Calculated properties

Formula & Symmetry & System & Method & Remark & Result \\
\hline
ordered PtSSe$_{0.5}$Te$_{0.5}$ & P3m1 & point defect H$_\text{i}^{×}$, 36-atom simulation cell & r2SCAN+D3(BJ) & - & displacement d$_{max}$ of the most displaced host atom 0.478 Å \\
CrMoB$_2$ & Amm2 & - & LAK & doubtful: it includes the strain energy of another functional's geometry & alloy formation enthalpy from the Cmcm parent compounds CrB and MoB 30.79 meV per atom \\